A surface Hf atom (bonded to 6 O, and to Cl of the adsorbate; 3.1 Å below the adsorbate-free surface's top heavy atom) beside intact adsorbed Si2Cl6 on amorphous HfO2 surface at a coverage of 6.7 OH per nm² (at a coverage of 0.84/nm²) was studied in r²SCAN on r²SCAN+rVV10 geometries (remark: one small patch, and a learned potential made the glass; at best metastable, as a reacted form is lower), where its net Bader charge of the hafnium atom in the ground state equals 2.65 e and its Bader charge of Hf with the core hole (hole charge included) equals 2.78 e.